## triclinic Y6RuBr10 (P-1, No. 2)
DFT-HSE06 results
calculated least direct gap: 0.69 eV

## triclinic WTeCl9 (P-1, No. 2)
DFT-HSE06 results
calculated least direct gap: 1.22 eV

## orthorhombic SrCaGe (Pnma, No. 62)
DFT-HSE06 results
calculated least direct gap: 0.88 eV
calculated band gap with spin-orbit coupling: 0.86 eV

## orthorhombic TlBi3O4Br2 (Amm2, No. 38)
DFT-HSE06 results
calculated least direct gap: 2.91 eV
calculated band gap with spin-orbit coupling: 2.03 eV
calculated least direct gap with spin-orbit coupling: 2.60 eV